TaWCo4 in P63mc
functional: r2SCAN meta-GGA
computed energy gap: 0.00 eV

Ag2HgGeSe4 in I-42m, (100) facet, t_film = 11.8 Å
functional: vdW-DF-C09
ionization potential (IP): 5.72 eV

In2Ga2P3As in Cm
functional: HSE06 hybrid DFT
unit-cell parameter a: 15.07 Å
cell length b: 4.047 Å
c: 7.008 Å
ρ: 4.712 g/cm3
average nearest-neighbor distance: 2.427 Å
lattice angle β of the conventional cell: 117.7 °

Pu2SbP in P4/mmm
functional: PBEsol+SOC
computed energy gap: 0.00 eV

Sc8Si3Te4Se in R-3m, neutral V_Sc (next to 1 Se, 2 Si and 3 Te), relative to the pure elements, supercell of 32 atoms
functional: HSE06 hybrid DFT
remark: doubtful: it includes the strain energy of another functional's geometry
formation energy E_f: 2.83 eV

SrPdCuAsSb in Cmme, Ge_As, 1 out of 6
functional: BEEF-vdW
DOS within ~0.4 eV of E_F: 0.409 states/eV per atom

TiTaNb2C3 in R3m, (11-20) facet, t_film = 6.2 Å
functional: HSE03
remark: doubtful: it includes the strain energy of another functional's geometry
surface energy per unit area: 3.49 J/m2

TiNbAl2 in P4/mmm, neutral V_Al, 32-atom supercell
functional: r2SCAN meta-GGA
DOS within ~0.4 eV of E_F: 0.602 states/eV per atom